Simulation summary

- near-interface dangling-bond defect on a C atom bonded to three Si atoms, in SiO$_2$ on the polar (0001)/(000-1) surfaces of 4H-SiC, 0.8 Å into the 4H-SiC from interface 2, the C face, (000-1), of 4H-SiC against SiO2, total charge 0, reaction: C• + H2 → C-H + H: HISS (remark: one path at one site in one model; the H2 is bound to the site; the released atom ends up bonded, not free; a doubtful saddle; no saddle lies above both ends; the same calculation in HSE06 missed its lab check) saddle-point energy relative to the neutral dangling bond and H$_2$ at infinite separation 1.13 eV
- breaking of the Hf-O bond in a cluster model of HfO$_2$, Hf(OH)$_3$-OHf(OH)$_3$, on reaction with F⁻ in the aqueous phase, 1 further explicit water, etchant at 1 mol/L, a path on which the metal first binds the new group: r2SCAN-D4/SMD//B3LYP-D4 (remark: this method missed its lab check; the metal has fewer neighbors than in many solids, so may react far more easily than its film; the metal may hold too few waters; with so few waters the separated reactants lie too high, so the etchant seems too reactive; ωB97M-V's barriers on metals are below measured ones; forms with a further bridge, which can be much lower, were left out) effective activation Gibbs energy at 25 °C (maximum rise above the lowest preceding minimum, reactants included) 60.0 kJ/mol, log10(k$_{Eyring}$/s⁻¹) per bond at 25 °C with 1 mol/L etchant 2.3
- beta-silicon carbide, Sr$_{C}$ center, net charge +4 e: PBEsol (partly with r2SCAN force constants) + T-matrix (remark: not checked against measurements; the defect's scattering is probably a little low; a weak resonance can come from the cell's size; from a small supercell, whose images affect the defect strongly; rough, as an atom is too loosely held to be harmonic) ν$_{res}$ for phonon scattering 0.99 THz
- amorphous Ga2O3, O atom (bonded to 3 Ga; 3.43 Å from the defect) at an O vacancy holding two H (charge +2; as one H on metal and a hydroxyl; the missing O was bonded to 3 Ga; nearest metals Ga at 1.8 Å, Ga at 1.9 Å, Ga at 2.2 Å, Ga at 2.8 Å and Ga at 2.9 Å): LAK on r2SCAN geometries (remark: such values missed their lab check; a learned potential made the glass) C_Q(¹⁷O) 4.85 MHz
- hydroxylated α-cristobalite SiO$_2$(101) (4.9 OH/nm², single silanols), etch step (*NH)(*O)2SiF + HF(g) → (*NH)(*O)SiF2 + *OH (HF breaking the Si-O back bond; NH in place of one of the site's O neighbours), 1.63 nm² surface cell: HSE06-D3(BJ)//r2SCAN+rVV10 calculated electronic gap of the starting thin slab model, counting surface states 6.92 eV, HOMO level of the slab before the etch step (E$_{vac}$ = 0) -8.23 eV, lowest unoccupied level of the slab relative to the vacuum level before reaction -1.31 eV, calculated post-reaction thin-slab bandgap (products adsorbed, surface states included) 6.78 eV
- amorphous In-Ga-Zn oxide (In:Ga:Zn = 5:1:3), O vacancy (charge +1; the missing O was bonded to 2 In and 2 Zn; nearest metals Zn at 1.7 Å, In at 2.1 Å, In at 2.2 Å, Zn at 2.9 Å and Zn at 3.4 Å): DFT-HSE06 (remark: not checked against measurements; a learned potential made the glass; the structure isn't a minimum in HSE06; it may ionize in a larger cell) energy measured from the midpoint of the two neighbouring charge states' energies (never thermodynamically stable if positive) 0.79 eV
- bare Ru(0001), reaction [C4H9S]* + Ru(PhEt)(Et-chd) → [C4H9S]Ru(PhEt)* + Et-chd (Ru(PhEt)(Et-chd) = (1-ethyl-1,4-cyclohexadiene)(ethylbenzene)ruthenium) at a full inhibitor layer of butanethiol (bound by BuSH → C4H9S* + ½ H2; 5.7 per nm²), 1.57 nm² cell, gas at 10 Pa: transition-state theory on optB88-vdW//r2SCAN+rVV10 (remark: not checked against measurements; from a constrained structure, not a true saddle; its electronic state is in doubt; with estimated vibrations) Arrhenius parameter E$_a$ for the rate constant from the adsorbed state at 250 °C 7.08 eV, log10 k$_{fwd}$ (k$_{fwd}$ in s⁻¹, adsorbed reactant) at 250 °C -53.2, log10 of the reactive sticking probability at 250 °C -66.1
- otherwise H-covered Si(110), band of the antisymmetric deformation of GeH3 bonded to Si (2 modes per cell) at the reacting site after the step GeH4(g) → GeH3* + H* (at two bonded surface atoms (bare Si and bare Si)), 1.3 nm² cell: rev-vdW-DF2 (remark: the product may have lower forms) mean harmonic wavenumber weighted by IR intensity 846 cm-1
- 4-atom Ru cluster on the β-Si$_3$N$_4$(10$\bar{1}$0) surface terminated by 4.5 NH$_2$ and 4.5 NH per nm², lowest-lying isomer found, unreacted with the support: rev-vdW-DF2 (remark: the same calculation in r2SCAN+rVV10 missed its lab check; may include a change of the surface itself; rests on an intact structure that is metastable against reacting with the surface) island binding energy per atom with respect to well-separated adatoms (> 0 if bound) 1.99 eV, energy to remove one atom from the cluster as an isolated adatom 3.73 eV
- Si adatom on the Pt-terminated (101) surface of I4/mmm Pt$_2$Si, unreconstructed surface, lowest-energy termination: PBEsol + transition-state theory with r2SCAN vibrations (remark: the same calculation in r2SCAN missed its lab check on pure metals' adatoms; this ideal face wouldn't be stable in equilibrium) log10[D$_d$ (cm²/s)] along [010] at T = 300 °C -6.8, log10 of the surface mass-transport diffusivity δD (cm³/s) at 100 °C along [010], stoichiometric crystal -29.0, log10 of the surface mass-transport diffusivity δD (cm³/s) at 300 °C along [010], stoichiometric crystal -22.4, log10 of the surface mass-transport diffusivity δD (cm³/s) at 400 °C along [010], stoichiometric crystal -20.6
- bare W(110), C atom (bonded to 3 H and C; C-C 1.50 Å) of intact adsorbed acetone, coverage 0.88 per nm²: r2SCAN on r2SCAN+rVV10 geometries initial-state Bader charge of C (no core hole) -0.06 e, q$_{Bader}$(C) with the core hole (hole charge included) -1.12 e, core-hole-induced increase in the adsorbate's Bader electron count (overestimates CT) 0.52
- gaseous Fe(chd)(CO)2, name: dicarbonyl(1,3-cyclohexadiene)iron: r2SCAN-D4//ωB97X-D3(BJ) (remark: the triplet is spin-contaminated, so the true gap may differ much; a ground state's spin is unsure) S–T gap E$_{triplet}$ − E$_{singlet}$ (without ZPVE) 0.29 eV
- gaseous RhCl2Br, name: bromodichlororhodium: ωB97M-V//ωB97X-D3(BJ) (remark: a ground state's spin is unsure) positive-ion energy change on relaxing from the neutral's geometry -0.08 eV, ΔE$_{relax}$ (anion, neutral geometry → anion geometry) -1.05 eV
- HfO2/SiO2 on Si(001) (model 2), O atom (bonded to 1 Si at 1.60 Å and 1 Hf at 1.96 Å with an angle of 146°; 0.7 Å into the amorphous HfO2 from the SiO2/HfO2 interface nearest the channel's lower face) in a stack: PBEsol ΔSCF on HSE06 geometries (remark: atoms' shifts narrowly missed their lab check; one small model of the interface; includes this model's interface dipole) O 1s core-level shift relative to the mean binding energy inside the amorphous SiO$_2$ on the channel's top face -1.81 eV, initial-state contribution to the O 1s core-level shift relative to the mean line position inside the amorphous SiO$_2$ on the upper face of the channel -1.29 eV, total minus initial-state O 1s core-level shift, both relative to the mean line inside the amorphous SiO$_2$ on the channel's upper face -0.52 eV
- amorphous In-Zn oxide (In:Zn = 1:2), In atom (bonded to 6 O at 2.10 to 2.40 Å), defect-free, quenched sample 2: LAK on r2SCAN geometries (remark: such values missed their lab check, which had only other elements; a learned potential made the glass) C_Q(¹¹⁵In) -220 MHz
- perovskite BaTiO$_3$ with 4 Ba replaced by Ca in a supercell of 8 formula units, one SQS supercell at zero stress, Pmm2 symmetry, a$_{pc}$ ≤ b$_{pc}$ ≤ c$_{pc}$: DFT-PBEsol (remark: the same calculation in PBEsol on the r2SCAN+rVV10 structure missed its lab check) optical relative permittivity parallel to a 5.99, high-frequency relative permittivity ε$_∞$ in the b direction 6.00, optical dielectric constant along the c axis 5.24